First-principles data

amorphous indium gallium zinc oxide with an atomic ratio of In:Ga:Zn = 2:3:1, Zn atom (neighbours O at 1.91, 1.97, 2.01 and 2.05 Å; nearest metal Ga at 2.85 Å; 1.71 Å from the defect) at an O vacancy (charge +2; the missing O was bonded to 1 In, 1 Ga and 1 Zn; nearest metals Zn at 1.7 Å, Ga at 1.9 Å, In at 2.3 Å, Ga at 3.5 Å and Ga at 3.8 Å); HSE06 ΔSCF on r2SCAN geometries (remark: not checked against measurements; a learned potential made the glass; without the cell's charged background, about 0.2 eV higher per unit of positive charge); Zn 2p core-level shift (CLS) from the mean Zn binding energy in the pristine film: 0.63 eV
amorphous HfO$_2$ film on amorphous In$_3$GaZn$_2$O$_8$, Zn atom (bonded to 4 O at 1.89 to 1.99 Å; 2.2 Å from the defect's centre; 5.0 Å into the amorphous In3GaZn2O8 from the interface) at interstitial H (charge +1; 3.2 Å into the amorphous In3GaZn2O8 from the interface) in a stack; HSE06 ΔSCF (remark: atoms' shifts narrowly missed their lab check; one small model of the interface); ΔE$_B$(Zn 2p) referenced to the average line position inside the a-In$_3$GaZn$_2$O$_8$ layer without the defect: -0.01 eV